DFT results

* NdGd(BO3)2 in P2_1/m, no. 11: r²SCAN, Reuss's bound at 300 K r2SCAN-calculated K_Reuss at 300 K 115.6 GPa
* HOF in P212121: HSE06+D3 theoretical direct gap E_g^dir 6.37 eV, density 1.80 g/cc
* K2Pb(CO3)2 in R-3m, no. 166: HSE06, on the structure from r²SCAN optical dielectric constant ε_∞ calculated with HSE06 2.83
* KInO2 in R-3m, no. 166: DFT (r2SCAN) formation energy per atom -1.8 eV/atom
* lead bismuth oxybromide in I4mm, no. 107: HSE06 with spin-orbit coupling valley splitting energy at the top of the valence band with the HSE06 hybrid functional 53 meV, difference between the minimum direct gap and the fundamental gap (HSE06+SOC) 0.30 eV
* LiPdCdIn in F-43m, no. 216: phonons alone in r²SCAN, at 300 K r2SCAN electron mean free path at 300 K 16.5 nm
* CaMg2Sb2 in P-3m1: DFT (r2SCAN) (remark: without LO-TO splitting) highest phonon wavenumber at q = 0 (without LO–TO splitting) 250 cm^-1
* BaAlSn in P3m1, no. 156: DFT (r2SCAN) density 4.81 g/cc, energy relative to competing phases 10 meV per atom, cohesive energy (E_coh) 3.53 eV/atom, density of states at the Fermi level 0.44 per eV per atom
* BiCdAsBr2 in P3m1: DFT (r2SCAN) electron effective mass in the lightest direction 0.10 m_e, heaviest principal electron mass 0.14 m_e, electron density-of-states effective mass 0.11 m_e, energy of the next band above the CBM at the same k-point, relative to the CBM 1.46 eV, smallest vertical gap to the next band up among states near the conduction band edge 1.34 eV, smallest principal effective mass of holes 0.67 m_e
* SrLa2Sn2As4 in P-3m1, no. 164: r²SCAN+rVV10 volume per atom 29 Å³/atom
* LuZrSb in P4/nmm: r²SCAN+rVV10 formation energy per atom -0.9 eV/atom
* Na2RuONBr5 in Pmn2_1, no. 31: r²SCAN+rVV10 density 3.73 g/cc, energy relative to competing phases 67 meV per atom, cohesive energy (E_coh) 3.34 eV/atom